DFT results

The (100) surface of YZnRhGe2 (space group I-4m2) (6.0 Å film) was studied in HSE12s (remark: doubtful), where its DOS near E_F (about ±0.2 eV) equals 0.444 states/eV per atom.

A film with its surfaces parallel to the (10-11) planes of Pt2B (about 10 Å thick, with Ni for the outermost Pt) was studied in r²SCAN, where its DOS near E_F (about ±0.2 eV) equals 0.368 states/eV per atom.

The (100) surface of Mo5Nb2Ta (space group I4/mmm) (9.0 Å film) was studied in GGA-PBEsol, where its DOS near E_F (about ±0.2 eV) equals 0.784 states/eV per atom.

The (100) surface of Pd2YSi2 (space group I4/mmm) (6.1 Å film) was studied in r²SCAN, where its DOS near E_F (about ±0.2 eV) equals 0.615 states/eV per atom.

The (100) surface of MoNb8 (space group I4/mmm) (9.8 Å film) was studied in HSE, where its DOS near E_F (about ±0.2 eV) equals 0.831 states/eV per atom.

Within r²SCAN, the (10-10) surface of Pd6Y2Sb3 (space group P-62m) (13.1 Å film) is found to have a DOS near E_F (about ±0.2 eV) of 0.439 states/eV per atom.

The (11-20) surface of ZnNiBe6 (space group R-3m) (3.7 Å film) was studied in r²SCAN+rVV10, where its DOS near E_F (about ±0.2 eV) equals 0.330 states/eV per atom.

The (10-10) surface of AlIrLa (space group P-62m) (18.3 Å film) was studied in r²SCAN, where its DOS near E_F (about ±0.2 eV) equals 0.670 states/eV per atom.